hybrid DFT (HSE06) run on Ga3AlP4 (space group P-43m, cubic), Cl at the P position (Cl_{P}), ordered alloy (remark: may be too deep; a charge may not be stable; a less sure level) finished: ε(2+/+) − E_v = 1.61 eV, E_c − ε(2+/+) = 0.67 eV, ε(+/0) − E_v = 1.66 eV, E_c − ε(+/0) = 0.63 eV
DFT (r2SCAN) run on tetragonal SrTiO3 (space group I4/mcm, tetragonal), vanadium at the Ti position, overall spin moment 1 μB when the defect charge is 0, 2 μB when it is -1 (remark: depends on the cell's size; may include a distortion of the host itself; this method missed its lab check) finished: ε(0/-) − E_v = 2.03 eV, E_c − ε(0/-) = 0.27 eV
G₀W₀@r2SCAN + r2SCAN relaxation energies run on wurtzite BeO (space group P63mc), Gd on Be's site (remark: an unsure finite-size correction; the host's gap may be too narrow; the carriers probably lie mostly on the host's atoms; not converged with the cell's size; not checked against measurements; 4f levels left out) finished: ε(2-/3-) − E_v = 9.84 eV
r2SCAN+rVV10 with HSE06 band edges + a polaron self-interaction correction run on Mg3CdTe4 (space group P-43m, cubic), Sc at the Cd position (Sc_{Cd}), ordered alloy (remark: spin-orbit coupling matters here, and is left out; less sure for a partly filled d or f shell; the host's gap may be too narrow; this method missed its lab check) finished: ε(+/0) − E_v = 1.90 eV, E_c − ε(+/0) = 0.86 eV
DFT (r2SCAN) run on HfZrO4 (space group Pc, monoclinic), Sb at the Hf position (Sb_{Hf}), overall spin moment 1 μB when the defect charge is 0, 0 μB when it is -1 (remark: one charge is never the lowest (negative U); this method missed its lab check) finished: ε(0/-) − E_v = 2.23 eV, E_c − ε(0/-) = 2.24 eV
DFT (r2SCAN) run on wurtzite AlN, Ga–vacancy complex (Ga_{Al}–V_{N}), overall spin moment 0 μB when the defect charge is +1, 1 μB when it is 0 (remark: this method missed its lab check) finished: ε(+/0) − E_v = 3.42 eV, E_c − ε(+/0) = 1.49 eV
DD-RSH-CAM run on Al8SbAs7 (space group F-43m, cubic), Mn at the Al position (Mn_{Al}), ordered-alloy host, Wyckoff position 16e, coordinated by 3 As and 1 Sb (mean bond length 2.49 Å) (remark: less sure for a partly filled d or f shell; this method missed its lab check) finished: ε(0/-) − E_v = 0.62 eV, E_c − ε(0/-) = 1.17 eV
DFT (r2SCAN) run on o-HfO2 (space group Pca2_1, orthorhombic), Sr–Sr complex (Sr_{Hf}–Sr_{Hf}), minimum-energy configuration at every charge state (remark: not checked against measurements) finished: ε(0/-) − E_v = 0.30 eV, pressure coefficient of the (0/-1) transition level relative to the valence band maximum = 4 meV/GPa, pressure coefficient of the (0/-1) transition level relative to the conduction band, as depth below the CBM = 7 meV/GPa
hybrid DFT (HSE06) run on MgAl2O4 spinel (space group Fd-3m), vanadium (V, which isn't a vacancy) on Mg's site (remark: less sure for a partly filled d or f shell; the host's gap may be too narrow; this method missed its lab check) finished: ε(3+/2+) − E_v = 1.43 eV, E_c − ε(3+/2+) = 5.75 eV, ε(2+/+) − E_v = 2.13 eV, E_c − ε(2+/+) = 5.05 eV, ε(+/0) − E_v = 5.08 eV, E_c − ε(+/0) = 2.10 eV
hybrid DFT (HSE06) run on Si2CN4 (space group Aea2, orthorhombic), vanadium at the C position (remark: less sure for a partly filled d or f shell; the carriers may be the host's own; a charge may not be stable; the host's gap may be too narrow; this method missed its lab check) finished: ε(2-/3-) − E_v = 5.36 eV, E_c − ε(2-/3-) = 0.42 eV
HISS run on low quartz (SiO2), Sn–vacancy complex (Sn_{Si}–V_{Si}), spin state with total moment 1 μB for defect charge -1 and 0 μB for defect charge -2, metastable form of the defect at charge -2 (remark: the same atoms are lower as another defect; it has rearranged away from the named sites; this method missed its lab check) finished: ε(-/2-) − E_v = 4.44 eV, E_c − ε(-/2-) = 4.53 eV
DFT (r2SCAN) run on 4H-SiC, defect pair of Sc at the Si position and vanadium at the Si position, both defects at cubic (k) sites of the Si sublattice, net magnetic moment 0 μB at q = 0 and 1 μB at q = -1, not the lowest-energy form but a metastable one at q = 0 (remark: this method missed its lab check) finished: ε(0/-) − E_v = 1.47 eV, E_c − ε(0/-) = 1.14 eV
DFT (r2SCAN) run on hexagonal La2O3 (space group P-3m1), C on O's site, net spin 2 μB at charge 0 and 1 μB at charge -1 (remark: this method missed its lab check) finished: ε(0/-) − E_v = 2.30 eV, E_c − ε(0/-) = 1.92 eV
DFT (r2SCAN) run on cubic InP (space group F-43m, cubic), Cr at the In position (Cr_{In}), minimum-energy configuration at every charge state finished: ε(+/0) − E_v = 0.34 eV, pressure coefficient of the (+1/0) transition level relative to the valence band maximum = 5 meV/GPa, pressure coefficient of the (+1/0) transition level relative to the conduction band, as depth below the CBM = 81 meV/GPa; vs experiment: InP (F-43m): defect level above the valence band 0.56 eV (for Cr, donor, Cr4+/Cr3+, temperature-dependent Hall effect)
DD-r2SCAN run on wurtzite GaN, S–vacancy complex (S_{N}–V_{N}), minimum-energy configuration at every charge state (remark: the pair may not be bound; not checked against measurements) finished: ε(2+/+) − E_v = 2.58 eV, pressure coefficient of the (+2/+1) transition level relative to the valence band maximum = -9 meV/GPa, pressure coefficient of the (+2/+1) transition level relative to the conduction band, as depth below the CBM = 47 meV/GPa
r2SCAN+rVV10 + spin-orbit coupling run on monolayer puckered GeS (free-standing) containing Si_Ge (remark: one charge is never the lowest in HSE06 (negative U); such values missed their lab check) finished: ε(0/-) − E_v = 2.25 eV, E_c − ε(0/-) = -0.29 eV, ε(0/-1) − E_vac = -3.09 eV
hybrid DFT (HSE06) run on monoclinic ZrO2 (space group P2_1/c, monoclinic), C–Y complex (C_{O}–Y_{Zr}), minimum-energy configuration at every charge state (remark: not checked against measurements) finished: ε(2+/0) − E_v = 3.21 eV, pressure coefficient of the (+2/0) transition level relative to the valence band maximum = 14 meV/GPa, pressure coefficient of the (+2/0) transition level relative to the conduction band, as depth below the CBM = -18 meV/GPa
DD-RSH-CAM run on CuAu-I GaAlAs2, Re at the Al position (Re_{Al}), ordered alloy (remark: spin-orbit coupling matters here, and is left out; less sure for a partly filled d or f shell) finished: ε(+/0) − E_v = 0.58 eV, E_c − ε(+/0) = 1.44 eV, ε(0/-) − E_v = 1.81 eV, E_c − ε(0/-) = 0.20 eV
hybrid DFT (HSE06) run on anatase TiO2 (space group I4_1/amd, tetragonal), Mn at the Ti position (Mn_{Ti}), overall spin moment 2 μB when the defect charge is +1, 3 μB when it is 0 (remark: the same atoms are lower as another defect; the spin is unsure; may be a broken-symmetry spin state; the host itself traps this carrier about as well) finished: ε(+/0) − E_v = 0.71 eV, E_c − ε(+/0) = 2.96 eV
hybrid DFT (HSE06) run on rhombohedral BaTiO3, Cd at the Ti position (Cd_{Ti}) (remark: the host's gap is unsure) finished: ε(0/2-) − E_v = 0.93 eV, E_c − ε(0/2-) = 3.23 eV
hybrid DFT (HSE06) run on Ge4Se3S (space group P-1, triclinic), interstitial W atom (W_{i}), ordered alloy (remark: a lower state may be missing; spin-orbit coupling matters here, and is left out; less sure for a partly filled d or f shell; a charge may not be stable; this method missed its lab check) finished: ε(+/0) − E_v = 0.70 eV, E_c − ε(+/0) = 0.76 eV, ε(2-/3-) − E_v = 1.45 eV, E_c − ε(2-/3-) = 0.01 eV
hybrid DFT (HSE06) run on MgZnSe2 (space group P-4m2, tetragonal), As at the Zn position (As_{Zn}), ordered alloy (remark: the host's gap may be too narrow) finished: ε(2+/+) − E_v = 0.31 eV, E_c − ε(2+/+) = 2.64 eV, ε(+/0) − E_v = 1.89 eV, E_c − ε(+/0) = 1.05 eV, ε(0/-) − E_v = 2.35 eV, E_c − ε(0/-) = 0.59 eV
r2SCAN with HSE06 band edges run on zircon-type ZrSiO4, Au at the Zr position (Au_{Zr}) (remark: spin-orbit coupling matters here, and is left out; less sure for a partly filled d or f shell; the host's gap may be too narrow) finished: ε(2-/3-) − E_v = 4.80 eV, E_c − ε(2-/3-) = 1.65 eV
r2SCAN with HSE06 band edges run on Al7BN8 (space group Cm), P on N's site, an ordered alloy, on the 2a site with 1 B + 3 Al neighbours at a mean 1.83 Å (remark: the host's gap may be too narrow) finished: ε(2+/0) − E_v = 1.32 eV, E_c − ε(2+/0) = 3.76 eV